First-principles data

ωB97X-D3(BJ) run on gaseous SnF3⁻, singlet, anion of: tin trifluoride finished: vibrational wavenumber in the harmonic approximation (mode 1 out of 6, lowest first) = 166 cm-1, vibrational wavenumber in the harmonic approximation (mode 2 out of 6, lowest first) = 168 cm-1, vibrational wavenumber in the harmonic approximation (mode 3 out of 6, lowest first) = 209 cm-1, vibrational wavenumber in the harmonic approximation (mode 4 out of 6, lowest first) = 488 cm-1, vibrational wavenumber in the harmonic approximation (mode 5 out of 6, lowest first) = 488 cm-1, vibrational wavenumber in the harmonic approximation (mode 6 out of 6, lowest first) = 522 cm-1
ωB97M-V/C-PCM//B3LYP-D4 run on breaking of the germanium-germanium bond in GeH(GeH₃)F-GeH₃ (a molecular model of germanium) by the OH⁻ ion in water, microsolvated by 3 extra waters, 1 mol/L etchant, associative route (remark: this method missed its lab check) finished: free energy of the pre-reaction complex with respect to the isolated reactants at 25 °C = 21.9 kJ/mol, ΔG of the first intermediate (adduct) vs. separated reactants at 25 °C = -15.0 kJ/mol, Gibbs free energy of the second intermediate (bond cleaved, new group on the central atom) relative to the separated reactants at 25 °C = 49.4 kJ/mol, relative Gibbs energy of the third transition state (hydrogen transfer, 25 °C, separated reactants = 0) = 71.6 kJ/mol, ΔG of the product complex vs. separated reactants (25 °C) = -14.7 kJ/mol
r²SCAN+rVV10 run on Pd grown pseudomorphically on clean θ-TaN(0001) with Ta termination, 3 ML film (remark: the slab's magnetism may be an artefact) finished: workfunction = 5.15 eV, minimum first-layer–substrate Ta distance = 2.71 Å, net Bader charge per atom of the first layer = -0.45 e, magnitude of the Hirshfeld spin moment per top-layer atom = 0.30 Bohr magnetons, top-layer d-band centroid relative to the Fermi energy = -1.53 eV
CCSD(T)//ωB97X-D3(BJ) run on gas-phase reaction e + SiF(NH₃) → Si(NH₃) + F⁺ + 2e (remark: not checked against measurements) finished: 0 K thermochemical limit for the reaction = 23.18 eV
transition-state theory on optB88-vdW//r²SCAN+rVV10 run on dehydrated surface of amorphous SiO₂ bearing strained, exposed Si centers and 1.4 free OH groups per square nanometer, reaction SiH4 → SiH3* + H* (opening one of the surface's Si-O bonds), 1.45 nm² periodic slab, gas held at 10 Pa (remark: r2SCAN+rVV10 missed its lab check on sticking probabilities; one patch of a glass that a learned potential made; the product can fall back, so it assumes a further step that takes 1 s; the slab has a lower form) finished: log10 of the net turnover frequency in s⁻¹ at 150 °C, neglecting competing reactions = 0.0, log10 of the net turnover frequency in s⁻¹ at 250 °C, neglecting competing reactions = 0.3, log10 of the net turnover frequency in s⁻¹ at 350 °C, neglecting competing reactions = -0.3, log10 of the net turnover frequency in s⁻¹ at 450 °C, neglecting competing reactions = -1.7
HSEsol run on beta-Ga₂O₃ in C2/m, #12, Ca-for-Ga substitution, lowest-energy configuration for each charge state (remark: not checked against measurements) finished: relaxation volume ΔV_rel of the 0 charge state = 10.7 Å³
r²SCAN+rVV10 run on SiOCN (amorphous, 11 at% H, model formula Si₄₀O₄₀N₁₈C₁₀H₁₄), one NH3 molecule, at one cell's bottleneck, in a ring of 8 Si, 1 C, 2 N and 5 O atoms, centred 2.03 Å from the nearest atom of the undisturbed glass, closest contact H to H 2.07 Å, at the transition state (remark: the glass is a bond-switching model) finished: highest harmonic normal-mode frequency of the gas species with the glass network fixed = 3590 cm-1, harmonic vibrational frequency of the guest's 2nd highest mode with the glass atoms frozen = 3580 cm-1, 3rd highest harmonic frequency from the guest-only partial Hessian = 3470 cm-1, 4th highest harmonic vibrational wavenumber of the guest in the rigid glass = 1670 cm-1, 5th highest harmonic vibrational wavenumber of the guest in the rigid glass = 1640 cm-1, 6th highest harmonic vibrational wavenumber of the guest in the rigid glass = 1090 cm-1
GGA-PBEsol run on Σ31 (7-32)[11-2] symmetric tilt grain boundary in CsCl-type RuAl (remark: not checked against measurements) finished: GBE (grain boundary energy) = 1.749 J/m^2
r²SCAN run on amorphous indium gallium zinc oxide with an atomic ratio of In:Ga:Zn = 2:1:1, O atom (bonded to 2 In and 1 Ga; 3.79 Å from the defect) at an O vacancy holding one H (charge +1; as H on metal; the missing O was bonded to 4 In; nearest metals In at 2.0 Å, In at 2.3 Å, In at 2.5 Å, In at 2.7 Å and In at 3.6 Å) (remark: such values missed their lab check; a learned potential made the glass) finished: ¹⁷O C_Q = 3.63 MHz, EFG asymmetry parameter η = 0.45
rev-vdW-DF2 run on an adlayer of atomic N on Al-terminated γ-TiAl(110), 1.37 nm² cell (remark: lies above a mixture of thinner and denser layers in rev-vdW-DF2) finished: work function at a coverage of 4.4 per nm² = 4.11 eV
HSE run on o-HfO₂ (Pca21) with 6.25 cation % Y filled layer by layer into adjacent cation planes stacked along [001] and compensating vacancies at 1.56% of the O positions, no applied stress or strain, modeled with a Hf₃₀Y₂O₆₃ cell (remark: not checked against measurements) finished: Hill average of the bulk modulus, K_H = 214 GPa, G_H = 110 GPa
r²SCAN with spin–orbit coupling run on SrPd₃O₄ in Pm-3n, #223, r²SCAN geometry (remark: it has a gap, or nearly one, in some functional, so may be no metal) finished: G/A (ballistic) across (001) = 0.0543 ×10¹⁵ S/m², G/A (ballistic) across (110) = 0.0540 ×10¹⁵ S/m², G/A (ballistic) across (111) = 0.0544 ×10¹⁵ S/m²
r²SCAN-D4/SMD//B3LYP-D4 run on reaction of HCl with GeH₂(OH)–SGeH₃ (model compound for GeS₂) that cleaves the Ge–S linkage in aqueous solution, with 3 extra waters treated explicitly, 1 mol L⁻¹ preassembled etchant, direct pathway involving no adduct (remark: this method missed its lab check) finished: free energy of the pre-reaction complex with respect to the isolated reactants at 25 °C = 13.0 kJ/mol, Gibbs free energy of the transition state (Ge–Cl formation, Ge–S cleavage and H transfer) relative to the separated reactants at 25 °C = 56.7 kJ/mol, ΔG of the product complex vs. separated reactants (25 °C) = 30.3 kJ/mol
GGA-PBEsol run on Ce-alloyed polar Pca2₁ HfO₂ with Ce on 6.25% of cation sites, zero stress, single Hf₃₀Ce₂O₆₄ SQS, single domain, axis 1 ∥ long axis, axis 3 ∥ P (fluorite reference) (remark: not checked against measurements) finished: piezoelectric stress coefficient e33 = -1.42 C/m², piezoelectric stress coefficient e31 = -1.50 C/m², piezoelectric stress coefficient e32 = -1.41 C/m², piezoelectric stress coefficient e15 = -0.19 C/m², piezoelectric stress coefficient e24 = 0.68 C/m²
B3LYP-D4/C-PCM run on the first intermediate in the aqueous cleavage of the Si-O bond of Si(OH)2-O in the ring Si(OH)2O(Si(OH)2O) (a cluster model of strained SiO2) by water (helped by H3PO4), 3 further explicit waters, etchant at 1 mol/L, associative path; at this point: adduct finished: interatomic distance r(Si-O) for the bond to the departing group = 1.714 Å
transition-state theory on r²SCAN+rVV10 run on clean (-111) facet of monoclinic HfO₂, reaction MoCl5 → MoCl4* + Cl* (dissociative adsorption), lateral cell area of 1.31 nm² (remark: this method missed its lab check on barriers) finished: log10 of the rate coefficient in s⁻¹ for crossing the barrier out of the adsorbed state at 100 °C = 8.3, log10 of the rate coefficient in s⁻¹ for crossing the barrier out of the adsorbed state at 200 °C = 9.2, log10 of the rate coefficient in s⁻¹ for crossing the barrier out of the adsorbed state at 300 °C = 9.7, log10 of the rate coefficient in s⁻¹ for crossing the barrier out of the adsorbed state at 400 °C = 10.1
rev-vdW-DF2 run on surface reaction CH₂C(O)N_ads → CH₂CN_ads + O_ads on single-crystal Cu(111) (remark: not checked against measurements) finished: surface reaction energy ΔE, each adsorbate in its own cell = 0.15 eV
LDA on r²SCAN+rVV10 geometries run on short-circuited Pt(001)/PbTiO₃(001)/Pt(001) capacitor with a tetragonal P4mm film, 17 cation planes thick, ending in PbO, fcc Pt strained to fit the film, single domain, with Ba in place of all the outermost cations at its top interface (remark: not checked against measurements; an interface reacted) finished: ΔE (P_up state minus P_down state) = -0.19 J/m^2
RPBE run on unsaturated bond on a Si atom bonded to three other Si atoms, close to the interface of HfSiO₄ on Si(001), 0.6 Å into the Si from interface 1, the upper (001) face of Si against HfSiO4, total charge 0, reaction: Si• + H2 → Si-H + H (remark: one path at one site in one model; the released atom ends up bonded, not free; the products have a lower arrangement; the same calculation in HSE06 missed its lab check) finished: E_TS − E_FS = 0.03 eV, reaction energy, ΔE = 1.08 eV
harmonic transition-state theory on rev-vdW-DF2 run on MoCl₂* → MoCl* + Cl* on Mo(110) precovered with 7.1 N/nm², lateral cell area: 1.12 nm² (remark: this method missed its lab check on clean surfaces' barriers; the layer rearranges into a higher form than its reference, and a lower one may exist; the saddle has no imaginary mode on a rigid slab) finished: log10 of the rate constant of the forward reaction in s⁻¹ at 200 °C = 12.4, log10 of the rate constant of the forward reaction in s⁻¹ at 300 °C = 12.4, log10 of the rate constant of the forward reaction in s⁻¹ at 400 °C = 12.4, log10 of the reverse rate constant in s⁻¹ at 300 °C, per site at unit coverages = 10.5
r²SCAN run on ZnInGaO₄ in R3m, #160, Pb-for-Ga substitution finished: number of unpaired electrons in the +1 charge state = 0.0, number of unpaired electrons in the 0 charge state = 1
harmonic transition-state theory on rev-vdW-DF2 run on the reaction SiFI3* → SiI3* + F* on Si-terminated PtSi(011) (axes b < a < c) (remark: this method missed its lab check on barriers; the path may rise further; only an estimate, as no saddle converged; further bonds break past the saddle) finished: log10 of the reactive sticking coefficient at 300 °C = -0.7
r²SCAN+rVV10 run on GaN (wurtzite), Mg content 16.7% and Si content 16.7% of cation sites, (0001) film, +2% epitaxial strain, one Ga₃₂Mg₈Si₈N₄₈ SQS supercell (remark: not checked against measurements) finished: unit-cell edge length a = 3.228 Å, c-axis length = 5.068 Å
r²SCAN run on AlN (wurtzite), Mg content 25% and Ti content 25% of cation sites, zero stress, one Al₂₄Mg₁₂Ti₁₂N₄₈ SQS supercell, best unconstrained minimum-energy path found for switching 48 f.u. (remark: not checked against measurements; its saddle is one of uniform reversal) finished: energy barrier for polarization reversal = 45.0 meV per formula unit